Computed values

At the LAK on r2SCAN geometries level, an O atom (bonded to 3 Ga; 2.64 Å from the defect) at an O vacancy (charge 0; the missing O was bonded to 3 Ga; nearest metals Ga at 1.3 Å, Ga at 1.7 Å, Ga at 3.0 Å, Ga at 3.2 Å and Ga at 3.3 Å) in amorphous form of Ga₂O₃ (remark: such values missed their lab check; a learned potential made the glass; includes a lasting rearrangement of the glass) shows a ¹⁷O quadrupolar coupling constant C_Q of 4.62 MHz.